{"formula": "Cd2SeTe", "sg": "Pmm2", "case": "neutral Cd vacancy (site 1 of 6), 24-atom cell, from the pure elements", "xc": "DFT-HSE06", "remark": "doubtful: it includes the strain energy of another functional's geometry", "formation energy E_f [eV]": 4.21}
{"formula": "intermetallic Sc₄MoAl₃", "sg": "I4/mmm", "case": "neutral Va_Sc center, supercell of 32 atoms", "xc": "r2SCAN+SOC", "density of states N(E) averaged over approximately E_F ± 0.4 eV [states/eV per atom]": 0.667}